1. LuAs2O4Cl [P4/mmm]: PBEsol+D3 hole effective mass (harmonic mean over directions) 1.088 m0
2. ordered ZnS0.25Se0.5Te0.25 [Pmm2]: r2SCAN+D3(BJ)-ATM (remark: doubtful) hole effective mass (harmonic mean over directions) 0.448 m0
3. ordered SrTe0.25Se0.75 [Pmmm]: r2SCAN+D3(BJ) hole effective mass (harmonic mean over directions) 0.456 m0
4. GaAlSe3 [Cc]: PBEsol (remark: doubtful) hole effective mass (harmonic mean over directions) 0.488 m0